## orthorhombic FeNi2 (001) (Cmcm), 3.5 Å thick
HSE06 results
remark: doubtful: it includes the strain energy of another functional's geometry
surface energy: 2.02 J/m2

## RuPt2CuAl2 (P-4m2), neutral Cu vacancy, 24-atom cell, from the pure elements
MACE-MPA-0 (machine-learned potential) results
remark: doubtful: it relaxed to a cell whose proportions differ from the given one's by over 8%
formation energy: 0.81 eV

## monoclinic Ni2VPO7 (Cm), point defect v_O^{0} (site 3 of 5), 33-atom supercell, elemental reference states
LDA results
remark: doubtful: it includes the strain energy of another functional's geometry
formation energy: 4.71 eV

## M'-type yttrium tantalate, point defect Sn_Y, 1 out of 4
r2SCAN results
substitution energy: 7.59 eV

## monoclinic InGa6P4As3 (Cm), point defect V_As^{0} (site 3 of 3), 42-atom supercell, elemental reference states
PBEsol results
remark: doubtful
formation energy: 3.24 eV

## tetragonal CdHgZn2Se4 (P-42m), point defect V_Hg^{0}, 32-atom supercell, elemental reference states
PBEsol results
formation energy: 2.22 eV

## vacancy-ordered double perovskite Cs2HfBr6 (Fm-3m), (111) surface, 12.4 Å film
r2SCAN results
electron affinity: 2.78 eV

## rhombohedral Ga4AlAs3Sb2 (11-20) (R3m), 8.3 Å thick
revTPSS results
computed smallest direct gap: 1.222 eV

## hexagonal TaRu5 (10-10) (P-62m), 12.3 Å thick
r2SCAN results
surface energy: 3.11 J/m2

## gurimite (barium orthovanadate)
PBEsol results
formation energy: -2.89 eV/atom

## Pd8CuGe2 (Immm), (001) surface, 5.7 Å film
SOGGA results
density of states within about 0.2 eV of the Fermi level: 0.981 states/eV per atom

## triclinic B24AuSi7 (P1), middle pair
PBEsol results
remark: doubtful: the cell isn't fully relaxed
interaction energy of the pair (negative for attraction): -0.920 eV

## orthorhombic Cu2SnS2Se (Cmc21)
HSE06 results
remark: doubtful: it includes the strain energy of another functional's geometry
formation energy: -0.41 eV/atom

## trigonal MgCO3 (magnesium carbonate) (P321), point defect C_i^{0}, 45-atom supercell, elemental reference states
PBEsol results
formation energy: 5.14 eV

## tetragonal YbBi2O4Br (P4/mmm)
r²SCAN+rVV10 results
density of states within about 0.4 eV of the Fermi level: 0.407 states/eV per atom

## M-carbon (C) (C2/m), neutral C vacancy (site 4 of 4), 32-atom cell, from the pure elements
AM05 results
remark: doubtful: it includes the strain energy of another functional's geometry
formation energy: 6.76 eV

## trigonal HfSnSe2Te2 (P3m1), point defect Sb_Te (next to 3 Hf), 1 out of 8
rev-vdW-DF2 results
density of states within about 0.4 eV of the Fermi level: 0.408 states/eV per atom

## hexagonal Ru7Rh5 (P-6m2), point defect Ag_Rh (next to 12 Rh), 6.67% Ag doping
PBEsol results
lattice constant a: 2.695 Å
lattice constant c: 25.71 Å
mean distance from the doped site to its 12 nearest neighbours: 2.719 Å
change in volume per atom: 0.574 %

## orthorhombic Ta2CN (110) (Cmc21), 12.4 Å thick
PBEsol results
surface energy: 3.08 J/m2

## Zr4Ru (I4/m), (100) surface, 11.7 Å film
r2SCAN results
work function: 3.58 eV

## tetragonal Sc4SiTe3 (I4/mmm)
r2SCAN results
density of states within about 0.4 eV of the Fermi level: 0.445 states/eV per atom

## Ti2Ir2Co2GaAl (P-4m2), neutral Al-on-Ga antisite, 32-atom cell
PBEsol+DMFT results
largest lasting moment of a d shell in the paramagnet: 0.690 μB
largest instantaneous moment of a d shell: 1.544 μB

## monoclinic Hf2TaSn2Se10 (C2/m), point defect Sn_i^{0}, 45-atom simulation cell
optB86b-vdW results
remark: doubtful: the cells may differ in a second way, such as a distortion that only some of them made, so their differences needn't come from the stated change
density of states within about 0.4 eV of the Fermi level: 0.239 states/eV per atom

## hexagonal ordered Hf0.25Zr0.75N (P-6m2), point defect Nb_Hf, 1 out of 4
r²SCAN+SOC results
density of states within about 0.4 eV of the Fermi level: 0.272 states/eV per atom